First-principles data

r2SCAN+rVV10 gives monoclinic C10H16CuIN4S2 (C2/c) a density of states effective mass for electrons of 7.4 m_e, an effective density of states in the conduction band at 300 K of 5.1e+20 per cm³, an energy separation between the two lowest conduction bands of 0.00 eV, a valence-band hole effective mass of 2.6 m_e, a DOS effective mass m*_DOS (holes) of 2.6 m_e and a valence band effective density of states Nv at 300 K of 1e+20 per cm³. r2SCAN+rVV10 gives monoclinic ThCeLi2Te4 (P2/m) a plasma energy ħω_p of 1.87 eV, a square root of the mean-square Fermi velocity of 2.73 ×10⁵ m/s, a ρλ of 40.4 ×10⁻¹⁶ Ω m², an ωp,min of 1.39 eV, a largest principal value of ωp of 2.21 eV and a ρλ product along the best axis of 30.4 ×10⁻¹⁶ Ω m². r2SCAN+U+rVV10 gives triclinic MnPbCsCl6 (P1) an effective mass of holes at 9° to the ab-plane normal of 1.0 m_e and a hole effective mass mh* at 9° from [010] of 9.2 m_e. r2SCAN+rVV10 predicts that cubic BiHgBaK (F-43m) has a calculated min. direct gap (incl. SOC) of 0.66 eV. r2SCAN+rVV10 gives monoclinic EuBaI2Br2 (P2/c) a band center ε_5p − E_VBM of occupied I states of -3.37 eV, a Br 4p orbital occupancy per atom of 5.5 and a band center ε_4p − E_VBM of occupied Br states of -4.77 eV. r2SCAN+rVV10 predicts that orthorhombic HfAgBa2S5 (Cmc21) has a density of states at the Fermi level of 0.29 per eV per atom. r2SCAN shifted to the HSE06 gap gives orthorhombic TiPN3 (Amm2) a refractive index n along [100] at λ = 589 nm of 2.90, a refractive index nb at 589 nm of 2.81 and a refractive index nc at 589 nm of 2.35. r2SCAN meta-GGA gives monoclinic In3Ir2Y2 (C2/m) a wavelength of the reflectance dip of 540 nm and a reflectance at the dip of 44 %.